Computed values

Y3AlC3 in No. 51, Sn-for-Al substitution (SnAl), 1 in 4; SOGGA (remark: doubtful: it includes the strain energy of another functional's geometry); substitution energy: -0.45 eV
InGaSeTe, Pb substituting for In in a sheet, 1 in 9; PBEsol; substitution energy: 0.98 eV